DFT results

When the first transition state in the aqueous cleavage of the Al-N bond of Al(OH)2(H2O)-NHAl(OH)2(H2O) (a cluster model of AlN) by oxalic acid (3 further explicit waters, etchant at 1 mol/L, a path on which the metal first binds the new group; at this point: Al-O forms) is calculated with ωB97M-V/SMD//B3LYP-D4, the Al-N Wiberg bond order (bond to the leaving group) is 0.47, the intrinsic atomic orbital (IAO) charge on the Al center is 1.47 e, the leaving N atom charge (IAO) is -1.04 e and the Wiberg bond order (WBO) of the forming aluminum–oxygen bond is 0.21.